Simulation summary

## Ba3ZnO4 (Pnma)
r2SCAN results
crystallographic density Dx: 5.82 g/cm^3
signed distance to the hull of all other phases (positive above): 107 meV/atom
cohesion energy: 4.79 eV/atom

## tetragonal zinc antimonite (P4_2/mbc)
r2SCAN+rVV10 results
crystallographic density Dx: 5.81 g/cm^3
signed distance to the hull of all other phases (positive above): -10 meV/atom
cohesion energy: 4.16 eV/atom

## tetragonal IrHf3 (I-42m), spin polarization neglected
r2SCAN+rVV10 results
crystallographic density Dx: 15.22 g/cm^3
cohesion energy: 7.49 eV/atom
DOS at the Fermi level: 1.004 per eV per atom

## La2Zr2O7 (Fd-3m)
r2SCAN results
crystallographic density Dx: 6.01 g/cm^3
signed distance to the hull of all other phases (positive above): -56 meV/atom
cohesion energy: 7.35 eV/atom
expt.: density = 6.0941 g/cm³ (pyrochlore, ceramic, theoretical density from XRD cell, X-ray lattice parameter)

## CuCd2AlSe2S2 (Cm)
r2SCAN+rVV10 results
crystallographic density Dx: 4.60 g/cm^3
signed distance to the hull of all other phases (positive above): 120 meV/atom
cohesion energy: 3.49 eV/atom

## orthorhombic PdNiSi2 (Pmc2_1)
r2SCAN results
crystallographic density Dx: 6.90 g/cm^3
signed distance to the hull of all other phases (positive above): 29 meV/atom
cohesion energy: 5.00 eV/atom
DOS at the Fermi level: 0.25 per eV per atom

## orthorhombic CoFeB2 (Pmc2_1)
r2SCAN results
crystallographic density Dx: 7.27 g/cm^3
signed distance to the hull of all other phases (positive above): 41 meV/atom
cohesion energy: 5.66 eV/atom
DOS at the Fermi level: 0.32 per eV per atom

## BeGeAs2 (I-42d)
r2SCAN+rVV10 results
crystallographic density Dx: 4.90 g/cm^3
signed distance to the hull of all other phases (positive above): -66 meV/atom
cohesion energy: 3.76 eV/atom

## tetragonal Pt3OsSc4 (P4/mmm)
r2SCAN results
crystallographic density Dx: 11.44 g/cm^3
signed distance to the hull of all other phases (positive above): 16 meV/atom
cohesion energy: 6.28 eV/atom
DOS at the Fermi level: 0.43 per eV per atom

## cubic SnRh2Mg (Fm-3m)
r2SCAN results
crystallographic density Dx: 9.34 g/cm^3
signed distance to the hull of all other phases (positive above): -48 meV/atom
cohesion energy: 4.63 eV/atom
DOS at the Fermi level: 0.40 per eV per atom

## Bi3Se2 (R-3m)
r2SCAN+rVV10 results
crystallographic density Dx: 8.69 g/cm^3
signed distance to the hull of all other phases (positive above): 76 meV/atom
cohesion energy: 2.83 eV/atom
DOS at the Fermi level: 0.53 per eV per atom

## chalcopyrite copper indium selenide
r2SCAN+rVV10 results
crystallographic density Dx: 5.77 g/cm^3
signed distance to the hull of all other phases (positive above): -33 meV/atom
cohesion energy: 3.58 eV/atom
DOS at the Fermi level: 0.00 per eV per atom
expt.: density = 5.77 g/cm³ (chalcopyrite), cohesive energy = 3.239 eV per atom (mass spectrometry)

## Zr2TaTe6 (C2/m)
rev-vdW-DF2 results
crystallographic density Dx: 7.27 g/cm^3
signed distance to the hull of all other phases (positive above): 27 meV/atom
DOS at the Fermi level: 0.45 per eV per atom

## monoclinic AlCdLa (C2/m)
r2SCAN results
crystallographic density Dx: 5.99 g/cm^3
signed distance to the hull of all other phases (positive above): 11 meV/atom
cohesion energy: 3.33 eV/atom
DOS at the Fermi level: 0.47 per eV per atom

## Na6MgCl8 (Fm-3m)
r2SCAN results
crystallographic density Dx: 2.13 g/cm^3
signed distance to the hull of all other phases (positive above): -5 meV/atom
cohesion energy: 3.35 eV/atom

## orthorhombic diiridium trisulfide (Pbcn)
r2SCAN+rVV10 results
crystallographic density Dx: 10.19 g/cm^3
signed distance to the hull of all other phases (positive above): -24 meV/atom
cohesion energy: 5.40 eV/atom
expt.: density = 10.2 g/cm³ (orthorhombic, 298 K), cohesive energy = 5.06 eV per atom

## orthorhombic perovskite yttrium orthoscandate
r2SCAN+rVV10 results
crystallographic density Dx: 4.97 g/cm^3
signed distance to the hull of all other phases (positive above): 3 meV/atom
cohesion energy: 7.34 eV/atom
expt.: density = 4.931 g/cm³ (perovskite, from unit-cell volume)

## ZrCuSiAs-type ZnLaAsO
r2SCAN results
crystallographic density Dx: 6.44 g/cm^3
signed distance to the hull of all other phases (positive above): -130 meV/atom
cohesion energy: 4.86 eV/atom

## triclinic PtNi7Si8 (P-1)
r2SCAN results
crystallographic density Dx: 6.99 g/cm^3
signed distance to the hull of all other phases (positive above): 6 meV/atom
cohesion energy: 5.22 eV/atom
DOS at the Fermi level: 0.27 per eV per atom

## tetragonal Ni4HfP2 (P4_2/mnm)
r2SCAN results
crystallographic density Dx: 9.46 g/cm^3
signed distance to the hull of all other phases (positive above): -19 meV/atom
cohesion energy: 5.34 eV/atom
DOS at the Fermi level: 0.77 per eV per atom

## tetragonal ZnNi3Ce2Si4 (P-4m2)
r2SCAN results
crystallographic density Dx: 6.69 g/cm^3
signed distance to the hull of all other phases (positive above): -2 meV/atom
cohesion energy: 4.97 eV/atom
DOS at the Fermi level: 0.68 per eV per atom

## orthorhombic Sc5Sb4Se (Immm)
r2SCAN+rVV10 results
crystallographic density Dx: 5.43 g/cm^3
signed distance to the hull of all other phases (positive above): 9 meV/atom
cohesion energy: 4.77 eV/atom
DOS at the Fermi level: 0.26 per eV per atom

## cubic InTa3 (Pm-3n)
optB86b-vdW results
crystallographic density Dx: 14.79 g/cm^3
signed distance to the hull of all other phases (positive above): 128 meV/atom
DOS at the Fermi level: 1.66 per eV per atom

## Zr2CAs (P63/mmc)
r2SCAN+rVV10 results
crystallographic density Dx: 6.82 g/cm^3
signed distance to the hull of all other phases (positive above): 27 meV/atom
cohesion energy: 6.85 eV/atom
DOS at the Fermi level: 0.52 per eV per atom

## monoclinic Ta5ScC5 (C2/m)
r2SCAN results
crystallographic density Dx: 12.65 g/cm^3
signed distance to the hull of all other phases (positive above): 28 meV/atom
cohesion energy: 8.16 eV/atom
DOS at the Fermi level: 0.27 per eV per atom

## orthorhombic ReSc3B7 (Cmcm)
r2SCAN results
crystallographic density Dx: 5.81 g/cm^3
signed distance to the hull of all other phases (positive above): 19 meV/atom
cohesion energy: 6.53 eV/atom
DOS at the Fermi level: 0.19 per eV per atom

## Cd2GeI6 (R-3m)
r2SCAN+rVV10 results
crystallographic density Dx: 5.45 g/cm^3
signed distance to the hull of all other phases (positive above): 0 meV/atom
cohesion energy: 2.29 eV/atom

## orthorhombic lanthanum dititanate (Cmc2_1)
r2SCAN+rVV10 results
crystallographic density Dx: 5.85 g/cm^3
signed distance to the hull of all other phases (positive above): 6 meV/atom
cohesion energy: 7.16 eV/atom
expt.: La2Ti2O7 (P21): density = 5.6 g/cm³

## monoclinic SnSi2O6 (C2/c)
r2SCAN results
crystallographic density Dx: 4.12 g/cm^3
signed distance to the hull of all other phases (positive above): 52 meV/atom
cohesion energy: 5.88 eV/atom

## YPdAu2 (P4/mmm)
r2SCAN results
crystallographic density Dx: 12.85 g/cm^3
signed distance to the hull of all other phases (positive above): 131 meV/atom
cohesion energy: 4.45 eV/atom
DOS at the Fermi level: 0.51 per eV per atom

## monoclinic GaHg2AgSe4 (Cm)
r2SCAN+rVV10 results
crystallographic density Dx: 6.98 g/cm^3
signed distance to the hull of all other phases (positive above): 53 meV/atom
cohesion energy: 2.64 eV/atom

## Ba2TaS4 (I4/mmm)
r2SCAN+rVV10 results
crystallographic density Dx: 5.39 g/cm^3
signed distance to the hull of all other phases (positive above): 29 meV/atom
cohesion energy: 5.53 eV/atom
DOS at the Fermi level: 0.28 per eV per atom